LaCe$_{3}$In$_{2}$Ge$_{4}$ (space group Amm2) / DFT-PBEsol / mean nearest-neighbour (NN) distance of cerium for a coordination number of 15: 3.434 Å